{"formula": "As_2O≡Ga• centre near the interface of Al₂O₃ on Ga-terminated GaAs(001)", "case": "0.5 Å into the GaAs from interface 2, the lower cation-terminated (001) face of GaAs against Al2O3, total charge +1, reaction: Ga-H + H in a bond of the channel → bare Ga + H2", "xc": "HISS", "remark": "one path at one site in one model; the bonds that change differ from those named; the reactants have a lower arrangement; not checked against measurements", "EIS relative to isolated DB⁰ + H₂(g) + h⁺ at the GaAs VBM [eV]": -0.56}
{"formula": "a Ga dangling bond (backed by three As) near the interface of HfO2 on GaAs(110)", "case": "1.0 Å into the GaAs from interface 2, the lower (110) face of GaAs against HfO2, total charge +1, reaction: Ga-H + H on an anion → bare Ga + H2", "xc": "DFT-HSE06", "remark": "one path at one site in one model; the reactants have a lower arrangement; not checked against measurements", "EIS relative to isolated DB⁰ + H₂(g) + h⁺ at the GaAs VBM [eV]": -0.50}